DFT results

Compound; System; Method; Remark; Barrier along the proposed path, relative to the gas-phase reactant [eV]
decomposition of adsorbed Zn(C2H5)2 to adsorbed Zn(C2H5) and adsorbed C2H5 on the Ru(0001) surface; -; optB88-vdW//rev-vdW-DF2; "the same calculation in rev-vdW-DF2 missed its lab check; it probably has a faster way to split; no saddle was found on the path; a reactant or product has no intact minimum"; -1.26
the reaction Al(CH3)Cl2* → AlCl2* + CH3* on Mo(110); -; RPBE//rev-vdW-DF2; "no saddle, as the path falls straight to the products; a reactant or product has no intact minimum; further bonds break past the saddle"; -0.43
the reaction SiH3OC(CH3)(CHC(CH3)(O))* → acac* + SiH3* on Rh(111); acac: acetylacetonate; optB88-vdW//rev-vdW-DF2; "the same calculation in rev-vdW-DF2 missed its lab check; the barrier may be far too high, as the path may not begin at the reactant's lowest pose; it probably has a faster way to split; no saddle was found on the path; a reactant or product has no intact minimum; further bonds break past the saddle"; -1.02